Calculated properties

hexagonal MoBaSe3 (P6_3/mmc), pressure: 4 GPa / DFT-r2SCAN / density of states within about 0.2 eV of the Fermi level 0.383 states/eV per atom / spin polarisation near the Fermi level 64.98 % / largest spin moment on one atom 1.322 μB
hexagonal ZnSc6Te2 (P-62m) / DFT-r2SCAN / density of states within about 0.2 eV of the Fermi level 1.048 states/eV per atom
monoclinic V2NiSe6 (C2/m), lattice parameters set to NiNb2Se6 values / DFT-r2SCAN / density of states within about 0.2 eV of the Fermi level 0.237 states/eV per atom
Ru3CoNiAl5 (P4mm), at 4 GPa / r2SCAN+rVV10 / density of states within about 0.2 eV of the Fermi level 0.498 states/eV per atom
Ca2MgNi4Al3 (P-4m2) / TPSS / density of states within about 0.2 eV of the Fermi level 0.532 states/eV per atom
orthorhombic In4AsSb3 (I222) / DFT-PBEsol / density of states within about 0.2 eV of the Fermi level 0.412 states/eV per atom
Cr4Mn2CAs (P-3m1) / DFT (LDA) / density of states within about 0.2 eV of the Fermi level 1.058 states/eV per atom
hexagonal InPtU (P-62m), (10-10)-plane biaxial strain: +4.5% / DFT-HSE06 / density of states within about 0.2 eV of the Fermi level 0.431 states/eV per atom / spin polarisation near the Fermi level -1.35 % / largest spin moment on one atom 2.205 μB
tetragonal Al5Cu2Ni2Rh (P4mm), +1% (001) biaxial strain, out-of-plane dimension fixed / DFT-HSE06 / density of states within about 0.2 eV of the Fermi level 0.257 states/eV per atom
In4BPSb4 (R3m) / DFT-HSE06 / density of states within about 0.2 eV of the Fermi level 0.096 states/eV per atom
monoclinic PdGeSe4 (P2/m) / MS1 / density of states within about 0.2 eV of the Fermi level 0.084 states/eV per atom
tetragonal Pd8Hf (I4/mmm), +3% strain along [001], no Poisson relaxation / DFT-HSE06 / density of states within about 0.2 eV of the Fermi level 0.628 states/eV per atom / energy relative to the unstrained cell 7.716 meV/atom / uniaxial stress, positive in tension 5.291 GPa
hexagonal Al2Ti (P6_422) / optB86b-vdW / density of states within about 0.2 eV of the Fermi level 1.276 states/eV per atom
Nb8Fe (Fmmm), at 8 GPa / MS0 / density of states within about 0.2 eV of the Fermi level 0.906 states/eV per atom
orthorhombic TaW (Cmme) / DFT-r2SCAN / density of states within about 0.2 eV of the Fermi level 0.675 states/eV per atom / mean Fermi velocity 5.889 10⁵ m/s
rhombohedral Al2In2P3Sb (R3m), -3% (11-20) biaxial strain, out-of-plane dimension fixed / DFT-PBEsol / density of states within about 0.2 eV of the Fermi level 0.106 states/eV per atom / energy relative to the unstrained cell 22.41 meV/atom / mean in-plane stress, positive in tension -5.046 GPa